| crystal | case | theory | remark | ionization potential [eV] |
|---|---|---|---|---|
| ordered Sn0.75Ge0.25Te | two-dimensional crystal | r²SCAN+rVV10 | doubtful | 4.3 |
| GeSSe | two-dimensional crystal, +0.8% biaxial strain in its plane | hybrid DFT (HSE06) | doubtful | 6.1 |